First-principles data

HSE06 ΔSCF on r2SCAN+rVV10 geometries predicts that an N atom (in C4H12N2Zr; bonded to 2 C and Zr; accepting an H bond from O) of the adsorbed product of the step O-H* + O-Zr(NMe2)3* → (O)2Zr(NMe2)2* + HNMe2 (earlier: Zr(NMe2)4 binds at O-H and loses NMe2 as HNMe2) on hydroxylated monoclinic ZrO2(-111), with 4.5 bridging OH per nm² (coverage 0.75 per nm²) (remark: not checked against measurements; the product may have lower forms) has a N 1s core-level shift relative to N bonded to 2 C and Zr in gas-phase Zr(NMe2)4 of -0.54 eV.
LAK on r2SCAN geometries predicts that an O atom (bonded to 2 In and 2 Ga; 3.54 Å from the defect) at interstitial H (charge -1; as a hydroxyl; nearest metals Ga at 2.3 Å, Ga at 2.5 Å, In at 2.5 Å, Ga at 2.9 Å and In at 3.0 Å) in amorphous In-Ga oxide (In:Ga = 1:2) (remark: such values missed their lab check; a learned potential made the glass; metals trap two of the electrons, and in HSE06 such forms are almost never as stable as charge +1; includes a lasting rearrangement of the glass) has a ¹⁷O quadrupole coupling constant (C_Q) of -1.90 MHz.